DFT results

monoclinic HfO2 [P21/c], Ba on Hf's site next to N on O's site, charge +2, spin 1/2, on the O site with 3 Hf at a mean 2.08 Å, about C1 symmetry, nucleus: O with 3 Hf at 2.10 to 2.16 Å, 2.65 Å from the atom with the most spin by HSE06 → isotropic ¹⁷O hyperfine constant A_iso -3.13 MHz, ¹⁷O dipolar hyperfine coupling T (A∥ = a_iso + 2T) -2.83 MHz, ¹⁷O quadrupole coupling constant 1.20 MHz, EFG asymmetry parameter η 0.58, site spin magnetisation (Voronoi-cell integration) 0.015 electrons, site-projected net spin of p character (PAW sphere) 0.012 electrons
α-cristobalite SiO2(101) with a single-silanol density of 4.9 nm⁻², reaction O-WCl5* + NH3 → O-WCl4(NH2)* + HCl (co-reactant's ligand exchange; following O-H* + WCl6 → O-WCl5* + HCl; the grafted W is bonded to one O of the surface), simulation box cross-sectional area: 1.63 nm2 by transition-state theory on RPBE//r2SCAN+rVV10 (remark: r2SCAN+rVV10 missed its lab check on barriers; this method's largest rise lies between other states) → log_10 r for barrier crossing from the gas phase (r in s⁻¹ per unoccupied site, p = 1 Torr, T = 100 °C) -9.1, log_10 r for barrier crossing from the gas phase (r in s⁻¹ per unoccupied site, p = 1 Torr, T = 200 °C) -6.6, log_10 r for barrier crossing from the gas phase (r in s⁻¹ per unoccupied site, p = 1 Torr, T = 300 °C) -4.9, log_10 r for barrier crossing from the gas phase (r in s⁻¹ per unoccupied site, p = 1 Torr, T = 400 °C) -3.7, base-10 logarithm of the forward reaction rate constant (s⁻¹) from the adsorbed complex at 100 °C -3.4, base-10 logarithm of the forward reaction rate constant (s⁻¹) from the adsorbed complex at 200 °C -0.1